Computed values

compound	space group	case	theory	remark	surface energy γ [J/m^2]
(11-20)-oriented Zn2STe surface	P3m1	film 4.0 angstroms in thickness	r2SCAN+D3(BJ)	doubtful: it includes the strain energy of another functional's geometry	0.3
InGaAsSb	R3m	(11-20) surface, 4.4 Å film	PBE	-	0.3
(001)-oriented MoAl12 surface	Im-3	film 7.5 angstroms in thickness	PBEsol	-	1.3
(11-20)-oriented Hg2SeTe surface	R3m	film 11.2 angstroms in thickness	Stillinger-Weber (force field)	-	0.5